First-principles data

Formula	System	Functional	Remark	Valence-band maximum (VBM) position vs. that of the WZ film, with energies lined up at the anions [eV]	Conduction band offset (this phase's CBM minus the wurtzite film's, aligned on the anions) [eV]
(Mg, Hf) co-doped layered hexagonal GaN with 16.7% Mg and 16.7% Hf on the cation sites, layers held flat	epitaxially strained to the (0001) plane of the wurtzite phase at 0% biaxial strain, single Ga₃₂Mg₈Hf₈N₄₈ SQS	HSE06 on r²SCAN+rVV10 geometries	not checked against measurements	0.50	0.33